According to r²SCAN on HSE06 geometries, a F$_\text{i}$ center in bixbyite In$_{2}$O$_{3}$ [Ia-3] (charge 0, spin 1/2, about C1 symmetry, nucleus: In with 6 O at 2.10 to 2.23 Å, 2.11 Å from the atom with the most spin) has an e²Qq/h of ¹¹⁵In of 137 MHz and a spin density integrated over the atom's Voronoi cell of -0.005 electrons.
According to PBEsol on HSE06 geometries, Li on Zn's site next to a vacancy of O in InGaZnO4 [P2/m] (Ga and Zn ordered in rows, charge 0, spin 1/2, on the O site with 3 In and 1 Zn at a mean 2.12 Å, about Cs symmetry, nucleus: In with 6 O at 2.14 to 2.21 Å, 5.79 Å from the atom with the most spin) (remark: this charge is never the stable one) has an e²Qq/h of ¹¹⁵In of 146 MHz and a spin density integrated over the atom's Voronoi cell of 0.004 electrons.